Q: What does r²SCAN+rVV10//rev-vdW-DF2 give for BH₃ on the (0001) surface of ruthenium (remark: the same calculation in rev-vdW-DF2 missed its lab check on binding energies)?
A: The Gibbs adsorption energy within the harmonic approximation at 200 °C and 10 Pa is -2.15 eV, the Gibbs adsorption energy within the harmonic approximation at 300 °C and 10 Pa is -1.90 eV and the Gibbs adsorption energy within the harmonic approximation at 400 °C and 10 Pa is -1.65 eV.

Q: What does HSE06 give for V_O + H near the interface of a-Al₂O₃ on a-SiO₂ (in the amorphous Al₂O₃, 1.2 Å away from interface 1) (remark: one site in one model; the passivant doesn't stay bonded at the defect)?
A: The net spin magnetic moment in charge state +3 is 0.00 Bohr magnetons, the shortest bond distance from the H atom, to a neighbouring O, charge state +3 is 1.047 Å and the IAO atomic charge of H for the defect in charge state +3 is 0.38 e.

Task: estimate the rev-vdW-DF2 on r²SCAN+rVV10 geometries result for one Xe atom in hydrogen-free a-SiOC containing 9 at.% carbon (Si₄₂C₁₀O₆₄ cell) (site of lowest insertion energy in one supercell, nearest atom of the unperturbed glass 3.56 Å from its center, tightest contact Xe–O 3.57 Å) (remark: not checked against measurements; the glass is a bond-switching model).
Answer: dissolution energy (referenced to the free gas, negative if favorable) -0.38 eV

Q: What does PBEsol + Landauer transport give for the Σ13 (431)[-111] symmetric tilt grain boundary in fluorite CoSi2 (remark: the same calculation in r2SCAN missed its lab check on pure metals' clean boundaries)?
A: The RA product is 1.98 fΩ m², the average reflection probability R is 61.6 % and the conductance per area from the Landauer formula is 0.3114 ×10¹⁵ S/m².

Q: What does RPBE//r²SCAN+rVV10 give for the reaction O-H* + BCl3 → O-BCl2* + HCl (first ligand exchange) on OH- and H-passivated Si(100)-2×1 with one of each per dimer, lined up on opposite sides of the dimer row (1.18 nm² supercell) (remark: not checked against measurements)?
A: The pre-reaction adsorption energy (negative = energetically favorable) is 0.11 eV, the overall reaction energy ΔE (isolated reactants → isolated products) is -0.31 eV, the energy change on going from infinitely separated reactants to surface-bound products, before any desorb is 0.04 eV and the energy change on desorption of the product molecule (adsorbed → gas) is -0.34 eV.

Task: estimate the HISS result for interstitial-type H defect near the boundary of non-crystalline Al₂O₃ on non-crystalline In₃GaZn₂O₈ (d = 6.8 Å from interface 2 into a-In₃GaZn₂O₈, bonding: 1 O (q = +1), 1 In + 1 Zn (q = -1)) (remark: one site in one model; one charge is only metastable; the same calculation in HSE06 missed its lab check).
Answer: +1/-1 trap level above the valence band edge of amorphous In₃GaZn₂O₈ 4.11 eV

Task: estimate the r²SCAN result for a surface Lu vacancy on L1_2-Al₃Lu(100) with Al/Lu termination (most stable bulk-truncated termination) (remark: not checked against measurements; uses lower magnetic states in which it wasn't relaxed).
Answer: TS imaginary frequency (magnitude) 2.9 THz

Q: What does ωB97X-D3(BJ) give for the product complex of the gas-phase protolysis RhCp(CO)2 + N2H4 → Rh(NH2NH)(CO)2 + CpH (spin-zero state)?
A: The Rh-C bond length (bond that breaks during the reaction) is 3.62 Å, the Mayer bond order (MBO) of the Rh–C bond cleaved during the reaction is 0.00, the H-N bond length (bond that breaks during the reaction) is 3.43 Å, the Mayer bond order (MBO) of the H–N bond cleaved during the reaction is 0.00, the d(Rh–N) for the bond formed by the reaction is 2.01 Å and the Mayer bond order of the Rh–N bond formed in the reaction is 1.22.